DFT results

Calculations on a 3-atom Sn cluster on bare β-Si3N4(0001) (lowest form found, unreacted with the surface) with rev-vdW-DF2 (remark: the same calculation in r2SCAN+rVV10 missed its lab check; the program warned about an electronic state; a cluster changed between flat and heaped in this method; the surface is metastable, as it has a lower form) yield a cohesive energy per atom of the adsorbed cluster, including its bonding to the surface, vs. free atoms (positive = bound) of 4.35 eV.